Simulation summary

Q: What does SCAN give for a Cl_{C} center (2-fold site) in Mg₂C₃ (space group P2₁/c) (1 in 18) (remark: doubtful: it includes the strain energy of another functional's geometry)?
A: The substitutional energy is 5.0 eV.

Q: What does DD-r2SCANH give for Ga substituting for Zn in BeZn3Se4 (space group P-43m) (1 in 12)?
A: The theoretical largest eigenvalue gap in the neighborhood of the Fermi level is 2.022 eV, the theoretical highest occupied to lowest unoccupied eigenvalue gap is 0.627 eV, the net spin magnetisation per cell is 1 μ_B and the largest local spin magnetic moment μ_spin is 0.271 μ_B.

Q: What does SevenNet-l3i5 (machine-learned potential) give for Cs₂AgCuBr₃Cl₃ (space group Fmm2)?
A: The ΔHf is -1.1 eV per atom.

Q: What does HSE06 give for Cd₅HgO₆(010) surface (space group C2/m) (15.0 Å film)?
A: The WF is 5.1 eV.